the fragmentation of adsorbed Ti(CH₃)Cl₃ into TiCl₃ and CH₃ adspecies on Al-terminated Al₃Ti(110) was studied in r2SCAN+rVV10//rev-vdW-DF2 (remark: the same calculation in rev-vdW-DF2 missed its lab check; the program warned about an electronic state), where its activation energy from the adsorbed reactant equals 0.59 eV and its TS energy vs. gas-phase reactant equals -1.74 eV.
Within r2SCAN+rVV10, a Cl atom (bonded to 3 Y of the surface) of reacted HfCl4 (split into Cl3Hf (on O and Y) and Cl (on Y)) on hydroxylated bixbyite Y2O3(111), with 3.1 bridging OH per nm² (coverage 0.52 per nm²) (remark: other products may be lower) is found to have a smallest r(Cl–Y) to a substrate atom of 2.92 Å, a maximum Cl–Y bond distance to the substrate of 3.04 Å and a z coordinate relative to the highest non-hydrogen atom of the slab without adsorbate of 0.4 Å.
the Hf_Mo defect near the amorphous HfO₂/1L MoS₂ interface (3.0 Å into the monolayer MoS2 from interface 2, at a site bonded to 6 S, Fermi level at the VBM of monolayer MoS2, against hcp Hf and bcc Mo) was studied in r2SCAN+rVV10 (remark: one site in one model; not checked against measurements), where its defect formation energy in charge state +1 equals -0.38 eV, its defect formation energy in charge state -1 equals 0.12 eV and its defect formation energy in charge state -2 equals 1.05 eV.
An In atom (bonded to 6 O; 3.68 Å from the defect) at an O vacancy with one H 3.8 Å away (charge -1; as H on metal; the missing O was bonded to 3 In and 1 Zn; the metals nearest to the vacant site are Zn at 1.8 Å, In at 1.8 Å, In at 2.2 Å, Zn at 2.9 Å and In at 3.2 Å) in amorphous In-Zn-O with In:Zn = 2:1 was studied in DFT-r2SCAN (remark: such values missed their lab check, which had only other elements; a learned potential made the glass; it may ionize in a larger cell; metals trap two of the electrons, and in HSE06 such forms are almost never as stable as charge +1), where its ¹¹⁵In C_Q equals 214 MHz and its asymmetry ηQ of the quadrupole coupling tensor equals 0.07.
Within PBEsol ΔSCF on r2SCAN geometries, a Sn–H defect pair (Sn_Ga–Hᵢ) in GaAs (charge 0, atom: Sn with 1 H at 1.83 Å and 4 As at 2.59 to 2.83 Å, part of the defect) (remark: such values missed their lab check, which had only other elements; one k-point can split like atoms by about 0.3 eV) is found to have a Sn 3d core-level binding energy shift relative to substitutional Sn on the Ga site in charge state +1 of -0.68 eV.
Within r2SCAN on HSE06 geometries, a N–vacancy defect pair (N_O–V_O) in rutile GeO₂ (charge 0, spin 1/2, about C2v symmetry, nucleus: N with 3 Ge at 1.80 to 1.88 Å, part of the defect, 4.37 Å from the atom with the most spin) (remark: this charge is never the stable one; in a test radical the isotropic part was over 25% off the all-electron value) is found to have a ¹⁴N isotropic hyperfine coupling constant of 47.6 MHz and a dipolar hyperfine coupling T of ¹⁴N (A∥ = A_iso + 2T) of 3.71 MHz.
Sn impurity in hexagonal ZrB₂ [P6/mmm] (chemical potentials bounded by the elemental phases or spontaneous vacancy formation, competing compounds not considered) was studied in optB86b-vdW on r2SCAN geometries (remark: not checked against measurements; may not be converged with the cell's size; this route is in doubt), where its activation energy for interstitial diffusion at equilibrium under Zr-rich conditions, referenced to the most stable site equals 10.19 eV and its activation energy for interstitial diffusion at equilibrium under B-rich conditions, referenced to the most stable site equals 12.06 eV.
Within HSE06 on r2SCAN+rVV10 geometries, zinc blende AlN with Sr on 8.33% of the cation sites and Zr on 8.33% of the cation sites (stress-free, one quasi-random Al40Sr4Zr4N48 cell) (remark: not checked against measurements) is found to have a total energy difference with respect to the wurtzite phase of 56.0 meV per formula unit.
the short-circuited TiN(111)/wz-Al₀.₆₇Sc₀.₃₃N(0001)/TiN(111) heterostructure with each electrode terminated by its Ti plane (8 cation planes thick, ordered alloy with zigzag chains of the minority cation, rock-salt TiN strained to the film, abrupt single-domain model, W replacing the metal in the electrode's first plane at the top interface, P pointing away from the top interface) was studied in PBEsol on r2SCAN+rVV10 geometries (remark: not checked against measurements; the electrode is strained by up to 5.6%; an electrode reconstructed), where its ΔΦB,n,top relative to the unmodified interface equals -0.02 eV.
Within DD-PBE0 on HSE06 geometries, an Y–vacancy defect pair (Y_Al–V_N) in AlN (charge -1, spin 1, about Cs symmetry, nucleus: N with 4 Al at 1.91 to 1.95 Å and 1 Y at 2.89 Å, 2.89 Å from the atom with the most spin) (remark: the ground state is unsure) is found to have a ¹⁴N isotropic hyperfine coupling constant of 10.5 MHz, a dipolar hyperfine coupling T of ¹⁴N (A∥ = A_iso + 2T) of 0.91 MHz, a ¹⁴N nuclear quadrupole coupling constant of 0.39 MHz and a site spin magnetisation (Voronoi-cell integration) of 0.057 electrons.
Within ωB97M-V//ωB97X-D3(BJ), the product complex of the gas-phase abstraction Rh(cod)Cp + F → Rh(cyclo[CH2CH2CHCHCH2CHCHCH])Cp + HF (doublet; cod: 1,5-cyclooctadiene) (remark: not checked against measurements) is found to have an enthalpy change from the free reactants at 298 K of -222.6 kJ/mol.
the first TS for cleaving the Si-C bond of an organosilicate low-k cluster, Si(OH)₃-CH₃, by aqueous HF₂⁻ (2 further explicit waters, etchant at 1 mol/L, associative path; at this point: Si-F forms) was studied in ωB97M-V/SMD//B3LYP-D4, where its bond order (Wiberg) of the Si–C linkage to the departing fragment equals 0.79, its IAO net charge q(Si) of the central atom equals 1.82 e, its IAO-derived partial atomic charge on the C being displaced equals -0.93 e and its Si-F Wiberg bond order (forming bond) equals 0.20.
SiH2(NEt2)2 adsorbed on Si(111), with one Cl on each top Si atom (adsorbed without dissociation, 0.65/nm²) was studied in r2SCAN+rVV10 (remark: the gap nearly closes, so it's sensitive to the cell and method), where its E_def(surface) equals 0.00 eV, its distortion energy of the adsorbate, E_dist,ads equals 0.06 eV, its interaction term of the adsorption energy, with adsorbate and surface in their deformed geometries equals -0.61 eV and its nonlocal vdW term of the adsorption energy equals -0.45 eV.
the aqueous cleavage of the Si-N bond of the silicon oxynitride cluster model Si(OSiH₃)(NH₂)₂-NHSiH₃ by F⁻ with NH₄⁺ (reactants plus 3 explicit H2O, preformed etchant complex conc. 1 M, associative mechanism) was studied in LC-ωPBE-D3(BJ)/SMD//B3LYP-D4 (remark: this method missed its lab check; probably overstates the barrier, as another protonated group would leave first; ωB97M-V's Si-N barriers are far below those from measured etch rates), where its overall free-energy barrier ΔG‡ (25 °C, largest climb from the reactants or any earlier minimum, even an off-pathway one) equals 51.0 kJ/mol and its log10 of the per-bond transition state theory rate in s⁻¹ at 25 °C with 1 M preformed etchant complex equals 3.9.
Within B3LYP-D4/C-PCM, the wet-etch step in which H₃PO₄ and H₃O⁺ in water jointly break the Si-O bond of the SiO₂ cluster model Si(OSiH₃)₃-OSiH₃ (reactants plus 3 explicit H2O, preformed etchant complex conc. 1 M, associative mechanism) (remark: this method missed its lab check) is found to have a Gibbs free energy increase at 25 °C between the two points that define the ωB97M-V barrier of 74.9 kJ/mol.
Within LAK on r2SCAN+rVV10 geometries, 2H-stacked MoS₂ (P63/mmc) in which carbon substitutes for 2.08% of the sulfur atoms (impurity density 7.7×10²⁰ cm⁻³) (bulk layered material, ordered neutral dopants, lattice constants fixed at pristine r2SCAN+rVV10 values, SOC neglected) (remark: not checked against measurements; the valence band edge is ill-defined) is found to have a calculated in-gap impurity band centroid above the valence band edge of 0.48 eV, a calculated in-gap impurity band minimum (energy above the VBM) of 0.44 eV, a calculated top of the impurity band in the band gap, measured from the valence band maximum of 0.55 eV, an in-gap impurity band (IB) occupancy of 0.0 %, a C character of the in-gap impurity band of 19 % and a weight of the in-gap impurity band on the neighbors of C of 13 %.
one Sr atom on a free-standing trigonal-prismatic (1H) MoSe₂ monolayer missing one Se atom from its upper face (adsorption site on approach from below) was studied in r2SCAN+rVV10 (remark: this method missed its lab check), where its z coordinate relative to the sheet's mid-plane equals -3.68 Å.
Within DFT-r2SCAN, a free-standing (100) slab, 1.83 nm thick, of tetragonal TaP [I4₁md] (number of atomic layers: 11, T: 300 K, transport axis: [010]) (remark: not checked against measurements; magnetic here, unlike the bulk, perhaps spuriously; functionals differ widely on its moments; very sensitive to the Fermi level) is found to have a ballistic conductance per unit width of 3.92 G₀/nm, a ballistic conductance normalised to cross-sectional area of 0.166 ×10¹⁵ S/m², a Sharvin conductance per unit area relative to the bulk value of 3.25, a (σ/τ)/(σ/τ)_bulk at equal constant τ of 2.03 and a relative contribution of the majority spin channel to the total ballistic conductance of 50 %.
Within HSE06 on r2SCAN geometries, an O atom (bonded to 1 In, 1 Ga and 1 Zn; 2.51 Å from the defect) at interstitial H (charge +1; as a hydroxyl; nearest metals Zn at 2.4 Å, Zn at 2.5 Å, Zn at 2.7 Å, Zn at 2.8 Å and Ga at 3.1 Å) in a-In–Ga–Zn–O with cation ratio In:Ga:Zn = 3:1:2 (remark: such values missed their lab check; a learned potential made the glass) is found to have a nuclear quadrupole coupling constant C_Q of ¹⁷O of 5.04 MHz.
Within LDA on r2SCAN+rVV10 geometries, a substrate-free film of 6 cation layers cut parallel to (0001) from a wurtzite-type GaN crystal (P63mc) (2×2 lateral supercell (A = 35 Å²), F⁻ anions added on the positive polar face and H⁺ cations on the negative one, 2 per face) (remark: not checked against measurements; unsure, as the film's gap is nearly or fully closed in r2SCAN+rVV10; sensitive to the arrangement of H) is found to have a vacuum level difference between the polar faces (positive minus negative) of -0.56 eV.
Within PBEsol (partly with r2SCAN force constants) + T-matrix and Boltzmann transport, a P dopant on an Al site (P_Al) in AlSb (q = +1, 1 unpaired spin, without phonon-carrier scattering) (remark: the same calculation in r2SCAN missed its lab check on dopants that give free carriers; the defect's scattering is probably a little low; leaves out scattering by the defect's spin or reorientation; from a small supercell, whose images affect the defect strongly) is found to have a phonon thermal conductivity at 300 K and a defect density of 1 × 10¹⁷ cm⁻³ of 40.7 W/(m K), a 300 K lattice thermal conductivity at a defect density of 1E18 cm-3 of 40.2 W/(m K), a phononic thermal conductivity at 300 K with 1 × 10¹⁹ defects per cubic centimetre of 36.2 W/(m K), a lattice heat conductivity for 1 × 10²⁰ defects per cubic centimetre at 300 K of 22.3 W/(m K) and a lattice thermal conductivity κL (300 K, 1e21 defects/cm³) of 8.40 W/(m K).
Within LAK on r2SCAN geometries, an In atom (bonded to 5 O; 3.59 Å from the defect) at an O vacancy with one H 2.7 Å away (charge -1; as H on metal; the missing O was bonded to 1 In and 3 Zn; the metals nearest to the vacant site are Zn at 1.6 Å, Zn at 1.8 Å, In at 2.0 Å, Zn at 2.2 Å and Zn at 3.1 Å) in a-In–Ga–Zn–O with cation ratio In:Ga:Zn = 5:1:6 (remark: such values missed their lab check, which had only other elements; a learned potential made the glass; it may ionize in a larger cell; metals trap two of the electrons, and in HSE06 such forms are almost never as stable as charge +1) is found to have a ¹¹⁵In C_Q of -208 MHz.
Within DFT-r2SCAN, an In atom (bonded to 5 O; 3.48 Å from the defect) at an O vacancy (charge 0; the missing O was bonded to 3 In; nearest metals In at 1.7 Å, In at 1.8 Å, In at 2.1 Å, In at 3.5 Å and In at 3.8 Å) in amorphous In-Zn-O with In:Zn = 5:1 (remark: such values missed their lab check, which had only other elements; a learned potential made the glass; it may ionize in a larger cell) is found to have a ¹¹⁵In C_Q of -422 MHz and an asymmetry ηQ of the quadrupole coupling tensor of 0.37.
Within PBE0-D3(BJ) on r2SCAN+rVV10 geometries, the reaction Si-H + NH3 → Si-NH2 + H2 of one molecule with one Si-H bond in a-Si:H with C_H = 10 at.% (simulation cell: H₁₂Si₁₀₈) (at one representative 1.5 Å bond, attacked Si with bond lengths Si–H 1.50 Å and Si–Si 2.30, 2.32 and 2.32 Å, leaving H bonded to 1 Si) (remark: the same calculation in r2SCAN+rVV10 missed its lab check on reaction energies; a learned potential made the glass; some cells of the glass have a lower form) is found to have a final-state energy relative to the free reactant molecule and pristine glass (by-product in the gas phase, negative if exoergic) of -0.22 eV.